compound & space group & functional & calculated electronic band gap [eV] \\
\hline
rhombohedral Ga2CS & R3m, rhombohedral & HSE06 & 1.69 \\